Simulation summary

Compound & Symmetry & System & Functional & Remark & Result \\
\hline
cristobalite-like germanium diselenide & No. 122 & Cd(Ge), Δμ_i = 0 for all elements, relative to the elemental phases & rev-vdW-DF2 with HSE06 band edges & not checked against measurements & midgap formation energy 0.85 eV; defect charge state q (E_F at midgap) -1 e \\
a Si dangling bond (backed by two Si and one Ge) near the interface of HfO2/SiO2 on Si0.5Ge0.5(001) strained to Si & - & 0.5 Å into the Si0.5Ge0.5 from interface 1, the upper (001) face of Si0.5Ge0.5 against SiO2, total charge +1, reaction: Si-H → bare Si + H in a nearby bond & r2SCAN + harmonic transition-state theory & one path at one site in one model; a carrier stays in the bands, so the reacting atoms have another charge; only H's modes are counted; no tunnelling; the same calculation in HSE06 missed its lab check & factor by which the forward reaction is faster with hydrogen than with deuterium at 125 °C 2.0; factor by which the forward reaction is faster with hydrogen than with deuterium at 400 °C 1.7 \\
gas-phase dissociative electron attachment e⁻ + BMe2(dmp) → BMe2⁻ + dmp & - & dmp: 3-dimethylaminopropyl & r2SCAN-D4//ωB97X-D3(BJ) & not checked against measurements & 0 K thermochemical limit for the reaction 4.63 eV \\
a-In–Ga–Zn–O with cation ratio In:Ga:Zn = 5:1:6 & - & In atom (neighbours O at 2.04, 2.08, 2.14, 2.20 and 2.27 Å; nearest metal Zn at 3.19 Å; 5.29 Å from the defect) at an O vacancy (charge +1; the missing O was bonded to 2 In and 2 Zn; nearest metals Zn at 2.1 Å, In at 2.1 Å, Zn at 2.2 Å, In at 2.3 Å and Ga at 3.7 Å) & HSE06 on r2SCAN geometries & a learned potential made the glass; the structure isn't a minimum in HSE06; it may ionize in a larger cell; this form is never the stable one in HSE06 & spin-up minus spin-down s-electron count in the atomic PAW sphere 0.003 electrons; atomic p spin population (PAW sphere) 0.001 electrons; net spin of d character in the atom's projector augmented-wave sphere 0.000 electrons \\
lead adatom on rhodium (100) & - & - & RPBE & the same calculation in r2SCAN+rVV10 missed its lab check on metal adatoms & energy of adsorption from the free atom (negative for stable adsorption) -4.162 eV \\
aluminum nitride & - & nearest-neighbor Y(Al)–Y(Al) pair, charge -1, spin 1/2, about Cs symmetry, nucleus: Al with 4 N at 1.86 to 1.94 Å, 3.08 Å from the atom with the most spin & DD-PBE0 on HSE06 geometries & the isotropic part lacks core polarization & isotropic ²⁷Al HFCC 30.6 MHz; b(²⁷Al) = (A_∥ − A_iso)/2 8.86 MHz \\
4H-silicon carbide & - & nearest-neighbor Mg(Si)–O(i) pair, ground-state structure at each charge state q & DD-r2SCAN & not checked against measurements & relaxation volume for q = -1, E_F at the VBM 16.7 Å³; relaxation volume in charge state -1 with the Fermi level at the conduction band minimum 16.2 Å³; dΔE_f/dε for (001) in-plane biaxial strain (positive in tension), q = -1, ε_F = 0 at the VBM -321 meV/%; strain derivative of the defect formation energy for uniaxial stress along [100] (tensile strain positive), charge state -1, E_F at the VBM, minimum over defect orientations -145 meV/%; maximum strain derivative of the defect formation energy over orientations, uniaxial tension along [100], charge state -1, Fermi level at the VBM -94 meV/% \\
clean InAs(110) surface & - & etch step CH3F(g) → CH3 (on 1 As) + F (on 1 In) (CH3F breaking its C-F bond), supercell cross-section 1.57 nm² & transition-state theory on r2SCAN+rVV10 & not checked against measurements & log base 10 of the number of barrier crossings per second per open site from the gas at 25 °C and 1 Torr -2.2; log base 10 of the number of barrier crossings per second per open site from the gas at 250 °C and 1 Torr -0.5; log base 10 of the number of barrier crossings per second per open site from the gas at 600 °C and 1 Torr 0.7; log10(k/s⁻¹) for barrier crossing from the adsorbed state at 25 °C 0.2; log10(k/s⁻¹) for barrier crossing from the adsorbed state at 250 °C 4.8; log10(k/s⁻¹) for barrier crossing from the adsorbed state at 600 °C 7.3 \\
a-In–Ga–Zn–O with cation ratio In:Ga:Zn = 10:1:1 & - & In atom (bonded to 6 O; 2.67 Å from the defect) at interstitial H (charge -1; as a hydroxyl; nearest metals In at 2.7 Å, In at 2.8 Å, Zn at 2.9 Å, In at 3.2 Å and In at 3.3 Å) & r2SCAN meta-GGA & not checked against measurements; a learned potential made the glass; it may ionize in a larger cell; metals trap two of the electrons, and in HSE06 such forms are almost never as stable as charge +1; without the cell's charged background, about 0.2 eV higher per unit of positive charge; with the core hole its sign may differ & initial-state In 1s binding energy relative to the average for indium in the defect-free film 0.13 eV; initial-state ΔBE(In 1s) vs. the same atom without the defect -0.27 eV \\
α-aluminum oxide & No. 167 & nearest-neighbor Mg(Al)–Cu(i) pair, charge -1, spin 1/2, about C3 symmetry, nucleus: Al with 3 O at 1.79 Å and 1 Cu at 2.12 Å, with the most spin & DD-PBE0 on HSE06 geometries & this charge is never the stable one & quadrupole coupling constant C_Q(²⁷Al) -17.3 MHz; net spin within the atom's Voronoi cell 0.304 electrons \\
gaseous GaMe2(AsH3) & - & name: (arsine)dimethylgallium & G0W0@ωB97X-D3(BJ)//ωB97X-D3(BJ) & not checked against measurements & negative of the energy of occupied level 13 relative to vacuum, counted from the highest, degenerate levels grouped 21.5 eV; negative of the energy of occupied level 14 relative to vacuum, counted from the highest, degenerate levels grouped 24.8 eV \\
Al2SbAs & P-4m2 & Rh on Al's site, an ordered alloy & G0W0 from r2SCAN + r2SCAN+rVV10 relaxation energies & spin-orbit coupling matters here, and is left out; less sure for a partly filled d or f shell; a charge may not be stable; not converged with the cell's size; not checked against measurements & ε(+2/+1) − E_v -0.03 eV \\